Simulation summary

LDA run on WS2, sheet, two layers, parallel, S over S finished: electron affinity = 3.7 eV
PBE+D3(BJ) run on InS, two-dimensional crystal, 2L, parallel orientation, S eclipsing S finished: electron affinity = 4.6 eV